Calculated properties

When an ordered monolayer of the alcohol C10H5F17O (R-OH → RO* + ½ H2, R = 1H,1H,2H,2H-perfluorodecyl) on bare Ir(111) (2.24 molecules per nm², 1 per cell) is calculated with rev-vdW-DF2 (remark: not checked against measurements), the work function of the surface without the monolayer is 5.79 eV. When an ordered monolayer of the thiol C6HF5S (R-SH → RS* + ½ H2, R = pentafluorophenyl) on unmodified copper (100) (surface density 2.63 molecules per nm², 1 in each cell) is calculated with optB88-vdW on rev-vdW-DF2 geometries (remark: not checked against measurements; noisy by about 0.05 eV), the work function of the surface without the monolayer is 4.83 eV.